When amorphous W₄N (nspin = 1) is calculated with RPBE on rescaled r²SCAN cells (remark: not checked against measurements; a learned potential made the glass), the ρm is 16.95 g cm⁻³.